Mg8Bi (I4/mmm), (101) surface, 12.1 Å film / HSE06 (remark: doubtful: it includes the strain energy of another functional's geometry) / surface energy 0.68 J/m2
Y3Ni2Si2 (Immm), (010) surface, 8.1 Å film / MACE-MPA-0 (machine-learned potential) / surface energy 1.40 J/m2
Li5CuO4 (P-1), (100) surface, 13.2 Å film / r2SCAN-L (remark: doubtful: it includes the strain energy of another functional's geometry) / surface energy 0.66 J/m2
Al2ZnPtY (100) surface (I4mm, No. 107), 10.2 Å thick film / PET-MAD-S 1.6 (machine-learned potential) / surface energy 1.54 J/m2
AlGa2AgLa (100) surface (I-4m2, No. 119), 8.5 Å thick film / PBEsol / surface energy 1.34 J/m2
InZnAu4Sr (100) surface (I-4m2, No. 119), 7.1 Å thick film / LDA (remark: doubtful: it includes the strain energy of another functional's geometry) / surface energy 1.14 J/m2
NiPd4Fe4 (100) surface (I4/mmm, No. 139), 8.0 Å thick film / HSE06 (remark: doubtful: it includes the strain energy of another functional's geometry) / surface energy 1.57 J/m2
tricalcium dinitride (10-11) surface (P-3m1, No. 164), 14.8 Å thick film / r2SCAN / surface energy 0.77 J/m2
LuFrSe2 (11-20) surface (R-3m, No. 166), 4.1 Å thick film / PET-MAD-S 1.6+D3(BJ) (machine-learned potential) / surface energy 0.39 J/m2
Mg2Rh3In (Cmmm), (100) surface, 11.0 Å film / PET-OMat-S (machine-learned potential) / surface energy 1.44 J/m2
BaSF (100) surface (C2/m, No. 12), 11.7 Å thick film / HSE12s (remark: doubtful: it includes the strain energy of another functional's geometry) / surface energy 0.63 J/m2
AgPd2W (110) surface (P4/mmm, No. 123), 3.9 Å thick film / r2SCAN / surface energy 1.92 J/m2
AlMoHf6 (100) surface (I4/mmm, No. 139), 11.3 Å thick film / PBEsol / surface energy 1.90 J/m2
InPt2Sr2 (100) surface (C2/c, No. 15), 9.9 Å thick film / MACE-MPA-0 (machine-learned potential) / surface energy 0.67 J/m2
Fe3Pt (I4/mmm), (100) surface, 5.5 Å film / r2SCAN / surface energy 2.33 J/m2
Pt3In (P63/mmc), (0001) surface, 6.9 Å film / PET-OMAD-S (machine-learned potential) / surface energy 1.36 J/m2